Relaxed structures from a DFT study of interstitial O near the interface of amorphous Hf0.5Zr0.5O2 on amorphous SiO2

They can include metastable forms and reference structures, such as a clean host or a free molecule. Learned potentials proposed many of the starting structures, and made any amorphous part.

A periodic cell (Hf20O151Si35Zr20), relaxed in r2SCAN:
226
Lattice="11 0 0 0 11 0 0 0 24.4819" pbc="T T T"
O 7.064 3.683 0.106
Si 8.011 2.358 0.222
Hf 8.023 7.33 0.163
Zr 3.296 10.736 0.266
O 0.763 8.664 0.494
O 1.214 3.269 0.576
O 7.036 1.238 0.945
Hf 4.311 7.565 0.939
O 9.322 2.771 1.119
Zr 10.613 4.63 1.182
O 6.231 7.968 1.236
O 1.578 0.241 1.306
Hf 10.794 10.279 1.307
O 9.053 8.707 1.399
O 8.688 5.835 1.518
Zr 7.279 10.078 1.496
O 3.976 0.848 1.915
O 3.404 9.232 1.931
O 9.072 0.132 2.012
Zr 2.227 2.1 2.119
O 0.622 5.902 2.334
O 4.207 3.322 2.515
O 3.415 6.669 2.505
Hf 5.677 1.916 2.747
O 0.229 1.541 3.037
O 7.393 2.974 3.01
O 0.231 9.086 2.988
O 5.855 10.772 2.955
Hf 9.278 1.884 3.145
Hf 7.875 4.954 3.232
O 9.813 4.119 3.257
Hf 1.669 7.62 3.31
O 7.549 9.088 3.312
Zr 9.354 8.234 3.438
O 1.667 3.558 3.454
Zr 3.722 10.438 3.566
Zr 3.938 4.995 3.692
O 5.944 5.438 3.659
O 2.566 1.011 3.999
O 8.35 6.614 4.347
O 8.212 0.574 4.391
Zr 0.362 4.992 4.403
O 10.941 7.115 4.508
O 2.758 8.741 4.568
O 5.347 1.667 4.676
O 2.182 5.988 4.668
Zr 6.714 10.06 4.891
Hf 1.137 1.982 5.066
O 10.009 2.333 5.236
O 4.714 10.144 5.274
O 3.87 3.859 5.38
O 9.257 9.067 5.359
O 7.642 4.379 5.455
O 6.161 8.126 5.507
O 4.454 6.277 5.64
O 0.316 0.154 5.737
Zr 6.51 6.162 5.74
O 1.264 3.873 5.886
Zr 9.235 0.325 6.125
O 10.165 5.298 6.124
Hf 4.152 8.351 6.217
Zr 9.848 7.311 6.333
Hf 4.431 2.167 6.396
Zr 9.06 3.604 6.638
O 2.42 1.617 6.699
Hf 2.758 5.16 6.653
O 7.331 10.594 6.751
O 8.039 6.734 7.115
O 8.357 1.811 7.182
O 0.504 8.064 7.215
Zr 0.889 10.111 7.328
O 2.833 9.695 7.409
O 4.905 0.515 7.568
O 5.904 2.873 7.62
O 3.207 7.003 7.567
O 9.859 10.387 7.877
O 3.435 3.696 7.979
O 5.123 8.728 7.981
O 10.989 3.012 8.092
O 1.241 5.535 8.055
O 5.817 5.745 8.134
Zr 6.774 0.951 8.263
O 8.707 4.143 8.623
Zr 1.846 2.265 8.665
O 0.99 0.421 8.873
Hf 1.691 7.393 8.884
Hf 7.787 6.033 9.009
Hf 4.045 10.314 9.021
Hf 5.098 3.998 9.276
Zr 10.855 4.602 9.334
O 9.777 6.488 9.291
Hf 4.891 7.326 9.402
O 3.441 1.274 9.561
O 8.463 1.166 9.676
O 3.206 8.482 9.743
O 0.473 8.925 9.675
O 6.094 10.455 9.702
O 6.948 7.596 9.855
Zr 10.156 10.901 9.869
O 3.764 5.751 10.006
O 6.039 2.231 10.071
O 1.48 3.629 10.209
O 6.82 4.684 10.285
Hf 7.994 3.005 10.46
O 1.081 6.265 10.586
O 9.091 9.29 10.703
O 9.771 3.83 11.002
Zr 10.426 7.678 10.966
O 4.04 3.591 11.055
Zr 7.075 9.329 11.069
O 10.796 1.199 11.214
O 3.914 10.536 11.338
Hf 4.296 1.629 11.444
O 5.128 8.248 11.362
Hf 2.553 4.929 11.468
O 9.012 6.617 12.025
Si 4.192 9.24 12.256
O 7.509 10.842 12.254
O 8.187 2.344 12.445
O 2.59 1.812 12.475
Hf 10.354 2.542 12.541
O 0.345 7.989 12.671
O 5.669 1.645 12.871
Si 7.183 1.167 13.085
O 0.846 4.097 13.075
O 3.39 5.766 13.11
O 7.274 8.149 13.093
O 2.977 8.612 13.123
Si 8.426 7.028 13.445
O 5.252 9.712 13.437
O 10.269 1 13.921
Si 2.048 1.345 13.888
O 2.031 10.781 14.091
O 0.46 1.825 14.177
Si 0.072 7.624 14.206
Si 6.149 8.618 14.221
O 7.766 5.806 14.279
O 9.645 4.017 14.395
Si 4.277 5.977 14.432
O 5.318 7.258 14.447
O 9.472 7.784 14.442
Si 0.257 4.537 14.541
Si 2.372 9.274 14.487
O 0.423 6.116 14.645
O 7.495 0.903 14.651
O 5.065 4.571 14.703
O 2.844 2.144 15.018
O 1.04 8.579 15.068
Si 8.4 4.694 15.271
O 7.013 9.354 15.38
O 3.459 9.275 15.687
O 3.446 6.253 15.822
Si 7.628 10.825 15.835
O 7.209 3.759 15.86
O 0.712 3.917 15.957
Si 5.588 3.885 16.079
O 4.935 2.441 16.44
O 9.139 10.855 16.437
Si 3.387 1.975 16.528
O 9.173 5.357 16.52
O 3.072 0.479 17.018
O 0.245 1.447 16.966
O 6.716 0.268 17.088
Si 0.865 2.943 17.242
Si 3.353 9.909 17.176
O 5.077 4.832 17.311
Si 4.192 6.202 17.268
O 2.467 2.891 17.5
O 5.287 7.376 17.491
Si 9.966 0.647 17.588
O 4.712 9.832 17.974
Si 8.909 5.692 18.079
O 2.327 9.037 18.068
O 7.58 6.538 18.21
Si 6.156 10.381 18.299
O 9.108 1.797 18.381
O 3.096 6.459 18.43
O 0.122 3.476 18.586
O 10.15 6.545 18.629
Si 6.428 7.533 18.634
O 7.029 9.042 18.597
O 10.384 10.578 18.733
O 8.672 4.333 18.911
Si 2.579 7.839 19.145
Si 9.658 3.096 19.198
O 6.034 0.29 19.602
O 1.2 7.527 19.854
Si 10.652 7.199 20.01
O 5.896 7.131 20.116
Si 9.909 10.19 20.236
O 3.613 8.332 20.307
O 9.882 8.583 20.361
O 8.437 10.747 20.584
Si 7.036 0.5 20.828
O 9.68 2.86 20.812
O 7.217 2.086 20.965
O 10.435 6.136 21.22
Si 4.726 7.526 21.175
O 10.939 10.887 21.275
Si 8.376 2.845 21.786
O 3.979 6.231 21.799
O 7.829 4.317 22.149
O 6.323 10.94 22.153
O 5.403 8.47 22.326
Si 0.44 0.311 22.743
O 1.003 1.849 22.73
O 1.033 7.478 22.687
O 5.216 4.182 22.81
Si 10.652 6.563 22.775
O 2.608 4.087 22.893
Si 3.894 5.113 22.99
Si 6.12 9.69 23.125
O 1.734 10.252 23.056
O 8.57 2.041 23.195
Si 6.699 4.607 23.287
O 9.416 7.431 23.28
Si 1.978 2.789 23.647
Si 1.599 8.641 23.623
O 6.766 6.146 23.675
O 10.783 5.326 23.823
O 7.492 9.299 23.899
O 10.431 10.995 23.933
O 3.181 8.569 23.981
O 3.099 1.779 24.251
O 3.93 5.898 24.396
O 5.251 10.215 24.41

A periodic cell (Hf20O151Si35Zr20), relaxed in HSE06:
226
Lattice="11 0 0 0 11 0 0 0 24.4819" pbc="T T T"
O 7.002 3.672 0.111
Si 7.984 2.376 0.223
Hf 8.012 7.336 0.172
Zr 3.261 10.749 0.264
O 0.727 8.677 0.472
O 1.168 3.259 0.581
Hf 4.312 7.603 0.919
O 7.031 1.251 0.961
O 9.293 2.804 1.109
Zr 10.609 4.649 1.197
O 6.232 7.994 1.248
O 1.565 0.245 1.328
Hf 10.778 10.274 1.293
O 9.042 8.713 1.415
O 8.691 5.831 1.523
Zr 7.295 10.09 1.509
O 3.973 0.875 1.895
O 3.413 9.264 1.917
O 9.076 0.156 2.018
Zr 2.222 2.114 2.107
O 0.623 5.911 2.352
O 4.219 3.363 2.512
O 3.454 6.696 2.503
Hf 5.685 1.943 2.689
O 5.891 10.802 2.931
O 0.229 1.601 3.045
O 7.405 2.991 3.024
O 0.232 9.069 2.972
Hf 9.279 1.906 3.155
Hf 7.901 4.969 3.238
O 9.834 4.131 3.27
Hf 1.701 7.628 3.305
O 7.595 9.136 3.332
O 1.661 3.57 3.443
Zr 9.38 8.258 3.477
Zr 3.753 10.468 3.538
Zr 4.005 5.035 3.69
O 5.988 5.468 3.668
O 2.588 1.039 3.98
O 8.285 0.61 4.441
Zr 0.381 5.023 4.411
O 8.396 6.621 4.35
O 10.992 7.128 4.536
O 2.788 8.781 4.522
O 5.383 1.669 4.624
O 2.232 6.005 4.654
Zr 6.77 10.108 4.886
Hf 1.146 2.059 5.008
O 4.779 10.136 5.199
O 9.984 2.404 5.32
O 3.885 3.879 5.359
O 9.314 9.049 5.391
O 7.644 4.402 5.51
O 6.255 8.158 5.515
O 0.298 0.238 5.583
O 4.539 6.272 5.646
Zr 6.596 6.212 5.782
O 1.291 3.92 5.874
O 10.169 5.296 6.128
Zr 9.257 0.441 6.217
Hf 4.23 8.357 6.179
Hf 4.487 2.178 6.324
Zr 9.932 7.336 6.348
Hf 2.821 5.191 6.634
O 2.431 1.642 6.654
Zr 9.024 3.656 6.707
O 7.403 10.677 6.723
O 8.135 6.81 7.141
Zr 1.095 10.248 7.076
O 0.549 8.223 7.207
O 2.937 9.632 7.193
O 4.885 0.547 7.519
O 8.495 1.835 7.468
O 5.894 2.903 7.549
O 3.271 7.016 7.561
O 5.157 8.823 7.931
O 10.213 10.542 7.863
O 3.455 3.75 8.021
O 1.261 5.619 7.974
O 5.98 5.764 8.136
O 0.176 3.032 8.207
Zr 6.734 0.86 8.361
Zr 1.986 2.264 8.625
O 8.865 4.302 8.681
O 1.713 0.224 8.759
Hf 1.691 7.488 8.806
Hf 3.833 10.468 8.956
Hf 7.884 6.186 9.07
Hf 5.287 4.001 9.23
Zr 10.974 4.704 9.296
O 9.912 6.59 9.283
Hf 4.964 7.511 9.38
O 8.169 10.755 9.482
O 3.671 1.545 9.628
O 3.187 8.563 9.661
O 7.009 7.798 9.79
O 0.443 8.885 9.825
O 5.733 10.665 9.797
O 6.612 2.367 9.879
Zr 10.146 10.533 9.869
O 4.004 5.808 9.964
O 6.903 4.877 10.391
O 1.538 3.639 10.464
O 1.239 6.266 10.463
O 0.176 1.227 10.551
Hf 8.1 3.342 10.794
Zr 7.175 9.619 10.905
O 9.794 1.426 11.033
O 4.226 3.629 11.076
O 10.007 4.06 11.067
Zr 10.499 7.536 11.105
O 9.278 9.19 11.133
O 5.117 8.452 11.286
Hf 2.838 5.114 11.375
O 3.627 10.636 11.414
Hf 4.053 1.657 11.615
O 8.883 6.546 11.884
Hf 0.264 2.779 12.041
O 7.397 0.032 12.239
Si 4.141 9.343 12.233
O 2.293 1.963 12.523
O 7.833 2.63 12.578
O 0.515 7.326 12.754
O 5.458 1.633 12.948
O 7.248 8.232 12.97
Si 7.034 1.317 13.128
O 3.461 5.89 13.082
O 2.946 8.627 13.081
Si 8.322 7.033 13.3
O 0.806 4.221 13.362
O 5.181 9.793 13.432
O 0.138 1.638 13.694
Si 1.683 1.325 13.94
O 1.974 10.776 13.999
Si 6.157 8.706 14.114
O 7.625 5.856 14.162
O 9.455 7.727 14.24
Si 0.048 7.424 14.281
Si 4.303 6.093 14.439
O 5.339 7.354 14.414
Si 2.282 9.271 14.42
O 7.42 0.992 14.669
O 9.495 4.154 14.654
O 4.999 4.647 14.689
Si 0.085 4.516 14.79
O 0.914 8.607 14.939
O 2.521 2.058 15.086
O 0.309 6.08 15.113
Si 8.209 4.874 15.318
O 7.032 9.412 15.277
O 3.304 9.257 15.667
O 3.514 6.38 15.849
Si 7.597 10.866 15.793
O 7.083 3.858 15.898
Si 5.468 3.894 16.045
O 0.547 3.758 16.127
O 4.83 2.418 16.225
O 9.124 10.877 16.361
Si 3.317 1.933 16.485
O 8.722 5.769 16.563
O 0.285 1.286 17.041
O 6.698 0.212 17.088
O 3.197 0.448 17.051
Si 3.339 9.868 17.154
O 4.871 4.709 17.323
Si 4.249 6.21 17.294
Si 0.863 2.79 17.363
O 2.47 2.809 17.548
O 5.568 7.127 17.5
Si 9.945 0.544 17.591
O 4.752 9.601 17.831
O 2.296 9.125 18.136
Si 8.87 5.712 18.159
Si 6.137 10.264 18.246
O 9.106 1.682 18.405
O 3.215 6.623 18.46
O 10.227 6.438 18.621
O 7.067 8.981 18.586
O 8.752 4.205 18.69
O 10.287 10.432 18.713
O 0.186 3.254 18.757
Si 6.482 7.479 18.785
O 7.699 6.481 18.895
Si 9.65 2.99 19.201
Si 2.567 7.924 19.198
O 5.952 0.153 19.564
O 1.195 7.492 19.842
Si 10.657 7.136 20.007
O 5.739 7.256 20.193
Si 9.843 10.108 20.237
O 3.491 8.44 20.441
O 9.867 8.505 20.38
O 8.367 10.658 20.584
Si 6.956 0.403 20.787
O 9.551 2.843 20.814
O 7.122 1.989 20.943
O 10.449 6.095 21.237
Si 4.596 7.583 21.266
O 10.861 10.86 21.263
Si 8.245 2.795 21.768
O 3.864 6.252 21.823
O 7.687 4.262 22.118
O 6.237 10.861 22.115
O 5.319 8.422 22.469
Si 0.393 0.309 22.716
O 0.961 1.846 22.709
O 1.002 7.497 22.68
O 5.131 4.213 22.845
Si 10.636 6.565 22.779
O 2.54 4.096 22.916
Si 3.809 5.138 23.012
O 1.694 10.267 23.037
O 8.486 2.03 23.19
Si 6.075 9.678 23.165
Si 6.626 4.602 23.301
O 9.384 7.418 23.27
Si 1.919 2.785 23.645
Si 1.563 8.665 23.607
O 6.755 6.128 23.713
O 10.409 0.007 23.93
O 10.78 5.358 23.859
O 7.464 9.314 23.918
O 3.135 8.613 23.994
O 3.041 1.784 24.259
O 3.865 5.936 24.406
O 5.218 10.243 24.433

A periodic cell (Hf20O151Si35Zr20, charge -1, net moment 1 μB), relaxed in HSE06:
226
Lattice="11 0 0 0 11 0 0 0 24.4819" pbc="T T T"
O 7.008 3.67 0.098
Si 7.983 2.37 0.227
Hf 8.024 7.327 0.194
Zr 3.281 10.752 0.279
O 0.73 8.694 0.487
O 1.183 3.251 0.58
Hf 4.316 7.599 0.938
O 7.032 1.247 0.961
O 9.29 2.798 1.114
Zr 10.608 4.633 1.213
O 1.584 0.249 1.317
O 6.237 7.976 1.25
Hf 10.79 10.297 1.323
O 9.049 8.71 1.424
O 8.691 5.818 1.534
Zr 7.297 10.091 1.521
O 3.988 0.876 1.906
O 3.438 9.272 1.928
O 9.067 0.148 2.028
Zr 2.23 2.112 2.124
O 0.619 5.91 2.349
O 4.211 3.362 2.536
O 3.456 6.693 2.511
Hf 5.678 1.946 2.744
O 0.218 1.575 3.014
O 7.403 2.986 3.044
O 0.239 9.081 2.98
O 5.906 10.806 2.957
Hf 9.273 1.899 3.171
O 9.836 4.119 3.273
Hf 7.904 4.972 3.276
Hf 1.703 7.631 3.318
O 7.588 9.114 3.329
O 1.635 3.554 3.438
Zr 9.385 8.262 3.49
Zr 3.775 10.468 3.561
Zr 4.01 5.038 3.728
O 5.991 5.454 3.689
O 2.573 1.022 3.978
O 8.274 0.602 4.449
Zr 0.384 5.031 4.41
O 8.424 6.621 4.358
O 0.005 7.149 4.54
O 2.799 8.779 4.519
O 5.309 1.669 4.658
O 2.233 6.007 4.655
Zr 6.794 10.063 4.915
Hf 1.13 2.046 5.011
O 4.804 10.092 5.208
O 9.988 2.386 5.312
O 3.84 3.856 5.365
O 9.281 9.055 5.4
O 0.272 0.207 5.517
O 7.668 4.4 5.525
O 6.267 8.109 5.527
O 4.535 6.23 5.667
O 1.269 3.916 5.863
Zr 6.6 6.174 5.858
O 10.168 5.313 6.098
Zr 9.259 0.443 6.23
Hf 4.239 8.311 6.187
Hf 4.415 2.179 6.386
Zr 9.93 7.337 6.358
O 2.353 1.59 6.674
Zr 9.075 3.659 6.729
Hf 2.793 5.163 6.676
O 7.422 10.66 6.742
Zr 1.132 10.293 7.037
O 8.146 6.813 7.165
O 0.507 8.293 7.2
O 2.929 9.538 7.19
O 4.888 0.516 7.495
O 8.467 1.856 7.452
O 5.853 2.89 7.583
O 3.289 6.98 7.594
O 1.2 5.703 7.923
O 5.17 8.796 7.929
O 10.313 10.726 7.899
O 3.408 3.729 8.031
O 5.996 5.765 8.129
O 0.174 3.1 8.167
Zr 6.727 0.879 8.363
O 8.9 4.348 8.644
O 1.859 0.141 8.718
Zr 1.892 2.189 8.757
Hf 1.687 7.559 8.776
Hf 3.858 10.441 8.938
Hf 7.89 6.172 9.109
Hf 5.282 3.986 9.278
Zr 10.973 4.757 9.292
O 9.909 6.643 9.295
Hf 4.976 7.499 9.4
O 8.195 10.774 9.458
O 3.704 1.555 9.622
O 3.213 8.553 9.677
O 7.024 7.809 9.805
O 0.449 8.968 9.821
O 5.761 10.653 9.78
O 6.583 2.345 9.919
Zr 10.175 10.708 9.922
O 4.042 5.788 9.992
O 0.538 1.277 10.348
O 1.53 3.692 10.43
O 6.92 4.838 10.367
O 1.26 6.324 10.426
Hf 8.122 3.246 10.868
Zr 7.217 9.648 10.886
O 9.545 1.566 10.973
O 4.199 3.63 11.114
O 9.992 4.098 11.06
Zr 10.504 7.632 11.075
O 9.319 9.308 11.181
O 5.14 8.443 11.308
Hf 2.808 5.127 11.374
O 3.655 10.627 11.414
Hf 4.052 1.649 11.615
Hf 0.22 2.668 11.89
O 8.889 6.616 11.867
O 7.34 0.077 12.228
Si 4.164 9.341 12.241
O 2.285 1.92 12.491
O 7.716 2.686 12.672
O 0.526 7.372 12.722
O 5.387 1.616 13.026
O 7.271 8.267 13
O 3.431 5.91 13.083
O 2.966 8.63 13.09
Si 6.968 1.324 13.168
O 0.808 4.148 13.267
Si 8.342 7.06 13.298
O 5.183 9.797 13.458
O 0.097 1.595 13.606
Si 1.641 1.302 13.889
O 1.899 10.745 13.996
Si 6.159 8.706 14.128
O 7.636 5.878 14.154
Si 0.074 7.396 14.253
O 9.483 7.72 14.254
Si 4.288 6.105 14.425
O 5.34 7.351 14.41
Si 2.282 9.261 14.421
O 9.476 4.134 14.578
O 7.401 0.966 14.691
Si 0.081 4.457 14.678
O 4.984 4.658 14.668
O 0.329 6.015 15.021
O 0.956 8.536 14.967
O 2.479 2.016 15.056
Si 8.218 4.861 15.278
O 7.011 9.394 15.323
O 3.311 9.292 15.666
O 3.503 6.391 15.84
Si 7.58 10.85 15.818
O 7.074 3.863 15.867
O 0.502 3.707 16.045
Si 5.458 3.902 16.015
O 4.8 2.432 16.191
Si 3.288 1.937 16.446
O 9.109 10.854 16.383
O 8.764 5.716 16.543
O 0.272 1.268 17.037
O 6.691 0.221 17.115
O 3.189 0.469 17.069
Si 3.33 9.887 17.157
Si 0.833 2.79 17.308
O 4.875 4.718 17.303
Si 4.238 6.214 17.28
O 2.439 2.833 17.494
O 5.543 7.148 17.494
Si 9.937 0.532 17.6
O 4.735 9.62 17.853
Si 8.871 5.695 18.141
O 2.288 9.126 18.129
Si 6.122 10.273 18.269
O 9.098 1.675 18.408
O 3.201 6.615 18.449
O 10.221 6.418 18.634
O 7.048 8.986 18.602
O 0.161 3.273 18.701
O 8.723 4.201 18.708
O 10.29 10.43 18.73
O 7.693 6.489 18.837
Si 6.47 7.48 18.773
Si 9.642 2.99 19.19
Si 2.563 7.921 19.187
O 5.945 0.155 19.593
O 1.192 7.493 19.839
Si 10.657 7.126 20.015
O 5.741 7.227 20.186
Si 9.845 10.101 20.253
O 3.499 8.432 20.424
O 9.865 8.496 20.384
O 8.366 10.648 20.592
Si 6.962 0.404 20.805
O 9.569 2.839 20.807
O 7.142 1.99 20.943
O 10.461 6.092 21.251
Si 4.601 7.579 21.258
O 10.858 10.851 21.281
Si 8.267 2.795 21.77
O 3.862 6.258 21.825
O 7.706 4.264 22.11
O 6.252 10.873 22.141
O 5.328 8.435 22.445
Si 0.402 0.305 22.731
O 0.976 1.841 22.71
O 1.009 7.494 22.701
O 5.147 4.223 22.826
Si 10.644 6.56 22.798
O 2.555 4.092 22.916
Si 3.821 5.138 23.014
O 1.701 10.261 23.039
O 8.499 2.031 23.191
Si 6.088 9.672 23.173
Si 6.642 4.606 23.292
O 9.393 7.415 23.282
Si 1.936 2.778 23.649
Si 1.568 8.667 23.625
O 6.774 6.132 23.7
O 10.42 0.015 23.947
O 10.781 5.347 23.868
O 7.474 9.302 23.921
O 3.141 8.609 24.007
O 3.067 1.777 24.244
O 3.882 5.934 24.407
O 5.234 10.227 24.443

A periodic cell (Hf20O151Si35Zr20, charge -2), relaxed in HSE06:
226
Lattice="11 0 0 0 11 0 0 0 24.4819" pbc="T T T"
O 7.018 3.673 0.077
Si 7.985 2.367 0.218
Hf 8.048 7.319 0.22
Zr 3.338 10.773 0.24
O 1.231 3.234 0.566
O 0.762 8.775 0.556
O 7.028 1.25 0.94
Hf 4.335 7.61 0.928
O 9.294 2.791 1.104
Zr 10.617 4.599 1.212
O 6.258 7.966 1.249
O 1.676 0.274 1.275
O 9.046 8.705 1.441
Hf 10.844 10.429 1.431
O 8.711 5.808 1.547
Zr 7.297 10.083 1.521
O 4.027 0.899 1.884
O 3.495 9.292 1.902
O 9.024 0.143 2.042
Zr 2.258 2.106 2.123
O 0.643 5.876 2.324
O 3.47 6.701 2.488
O 4.191 3.377 2.551
Hf 5.677 1.958 2.762
O 0.175 1.405 2.893
O 7.407 2.995 3.038
O 0.246 9.12 3.009
O 5.924 10.822 2.962
Hf 9.266 1.887 3.182
O 9.845 4.095 3.264
Hf 7.926 4.976 3.309
Hf 1.697 7.625 3.291
O 7.58 9.107 3.338
O 1.533 3.461 3.434
Zr 9.392 8.281 3.483
Zr 3.8 10.463 3.544
Zr 4.052 5.074 3.741
O 6.019 5.478 3.681
O 2.561 0.999 3.944
Zr 0.399 5.013 4.396
O 8.457 6.636 4.379
O 8.265 0.608 4.464
O 0.017 7.145 4.501
O 2.824 8.755 4.467
O 2.245 5.992 4.616
O 5.288 1.683 4.663
Zr 6.805 10.054 4.931
Hf 1.158 2.015 5.039
O 4.82 10.066 5.186
O 10.024 2.359 5.274
O 3.828 3.853 5.337
O 9.299 9.073 5.401
O 0.288 0.18 5.524
O 7.696 4.408 5.517
O 6.281 8.088 5.528
O 4.554 6.2 5.672
O 1.271 3.913 5.856
Zr 6.621 6.169 5.909
O 10.185 5.314 6.06
Zr 9.27 0.425 6.241
Hf 4.24 8.282 6.166
Zr 9.915 7.319 6.331
Hf 4.415 2.215 6.418
O 2.38 1.625 6.657
Zr 9.123 3.645 6.722
Hf 2.783 5.142 6.688
O 7.445 10.637 6.758
Zr 1.107 10.218 7.037
O 2.949 9.55 7.095
O 8.159 6.83 7.186
O 0.49 8.244 7.204
O 4.922 0.514 7.447
O 8.462 1.861 7.422
O 3.231 6.987 7.54
O 5.881 2.895 7.612
O 1.196 5.668 7.948
O 5.163 8.756 7.91
O 10.333 10.795 7.935
O 3.449 3.742 8.014
O 6.001 5.79 8.14
O 0.147 3.075 8.157
Zr 6.731 0.901 8.366
O 1.907 0.089 8.63
O 8.924 4.405 8.555
Zr 1.86 2.127 8.811
Hf 1.676 7.527 8.805
Hf 3.872 10.42 8.858
Hf 7.901 6.158 9.146
Hf 5.292 3.986 9.307
Zr 10.946 4.741 9.3
O 9.909 6.647 9.335
Hf 4.989 7.498 9.428
O 8.198 10.833 9.466
O 3.716 1.527 9.586
O 3.221 8.55 9.638
O 5.763 10.611 9.734
O 7.037 7.819 9.828
O 0.458 8.983 9.799
O 6.534 2.313 9.973
O 4.025 5.797 10.007
Zr 10.193 10.846 9.974
O 6.944 4.803 10.346
O 0.74 1.226 10.363
O 1.506 3.69 10.398
O 1.255 6.324 10.456
Zr 7.237 9.684 10.867
O 9.433 1.586 11.035
Hf 8.095 3.122 10.994
O 9.935 4.082 11.037
O 4.177 3.618 11.104
Zr 10.498 7.698 11.068
O 9.339 9.391 11.197
O 5.13 8.421 11.337
Hf 2.768 5.098 11.382
O 3.669 10.609 11.434
Hf 4.035 1.622 11.6
Hf 0.163 2.573 11.78
O 8.9 6.661 11.894
O 7.229 0.097 12.233
Si 4.171 9.333 12.268
O 2.3 1.91 12.496
O 0.518 7.472 12.72
O 7.56 2.713 12.799
O 7.283 8.289 13.045
O 5.276 1.579 13.103
O 3.405 5.898 13.085
O 2.972 8.625 13.122
Si 6.86 1.307 13.224
O 0.808 4.123 13.17
Si 8.356 7.084 13.328
O 5.175 9.784 13.501
O 0.081 1.593 13.571
Si 1.621 1.295 13.862
O 1.83 10.725 13.993
O 7.641 5.9 14.18
Si 6.15 8.693 14.158
Si 0.084 7.401 14.252
O 9.494 7.726 14.302
Si 4.267 6.1 14.418
O 5.331 7.332 14.415
Si 2.27 9.264 14.437
O 9.464 4.122 14.503
Si 0.078 4.426 14.575
O 7.349 0.918 14.723
O 4.969 4.657 14.669
O 0.341 5.979 14.939
O 0.984 8.494 15.021
O 2.458 1.973 15.058
Si 8.233 4.841 15.256
O 6.979 9.359 15.388
O 3.306 9.346 15.68
O 3.479 6.391 15.833
O 7.071 3.87 15.866
Si 7.549 10.82 15.857
O 0.477 3.677 15.96
Si 5.454 3.91 16.013
O 4.782 2.447 16.203
Si 3.267 1.948 16.443
O 9.082 10.831 16.417
O 8.837 5.646 16.533
O 0.247 1.27 17.029
O 3.175 0.502 17.125
O 6.67 0.229 17.152
Si 3.309 9.918 17.176
Si 0.8 2.804 17.251
O 4.88 4.74 17.3
Si 4.217 6.225 17.27
O 2.405 2.867 17.462
O 5.505 7.182 17.485
Si 9.921 0.536 17.611
O 4.705 9.64 17.888
Si 8.882 5.689 18.131
O 2.265 9.136 18.132
Si 6.091 10.29 18.304
O 9.076 1.688 18.4
O 3.174 6.617 18.439
O 0.122 3.312 18.637
O 7.016 9.003 18.632
O 10.22 6.415 18.657
O 7.689 6.521 18.749
O 8.685 4.22 18.753
Si 6.452 7.489 18.755
O 10.296 10.461 18.762
Si 9.626 3.003 19.178
Si 2.557 7.93 19.183
O 5.917 0.172 19.628
O 1.191 7.517 19.859
Si 10.658 7.135 20.031
O 5.748 7.192 20.173
Si 9.836 10.111 20.277
O 3.52 8.436 20.4
O 9.855 8.503 20.388
O 8.349 10.652 20.588
Si 6.957 0.422 20.821
O 9.586 2.835 20.795
O 7.151 2.006 20.94
Si 4.614 7.58 21.243
O 10.487 6.104 21.27
O 10.822 10.85 21.334
Si 8.286 2.805 21.764
O 3.861 6.27 21.811
O 7.731 4.277 22.099
O 6.267 10.895 22.166
O 5.351 8.448 22.413
O 0.985 1.851 22.7
Si 0.401 0.319 22.771
O 5.168 4.244 22.798
Si 10.66 6.558 22.824
O 1.013 7.505 22.769
O 2.573 4.101 22.895
Si 3.836 5.149 23
O 1.699 10.271 23.043
O 8.513 2.036 23.18
Si 6.126 9.661 23.168
Si 6.662 4.619 23.28
O 9.406 7.408 23.297
Si 1.974 2.774 23.625
O 6.793 6.142 23.693
Si 1.565 8.697 23.678
O 10.788 5.323 23.868
O 7.51 9.284 23.904
O 10.45 0.068 24.017
O 3.155 8.626 23.998
O 3.132 1.771 24.152
O 3.899 5.943 24.39
O 5.284 10.197 24.454
